Computed values

crystal; space group; case; theory; remark; highest optical phonon frequency at Γ [cm-1]
monoclinic Ge1 Li2 O4 Rb2; #12; -; DFT (PBEsol); without LO-TO splitting; 721
rhombohedral Cu1 Hf1 Pd3 Zn1; #160; with the lattice vectors of HfMn3CuZn; DFT (r2SCAN); without LO-TO splitting; 540